Computed values

rhombohedral BiI3 (R-3), sheet, 2 layers | HSE06+D3(BJ) | electron affinity 3.82 eV
ZrO2 (P42/nmc), P substituting for O, 1 in 16 | LDA | net spin moment of the cell 0.994 μB | largest spin moment on one atom 0.256 μB
Ge₃C (100) surface (P-4m2), 16.3 Å film | GGA-PBE (remark: doubtful: it includes the strain energy of another functional's geometry) | surface energy 0.45 J/m²
In₃P₂Sb (11-20) surface (P3m1), 4.4 Å film | LDA | calculated band gap 1.45 eV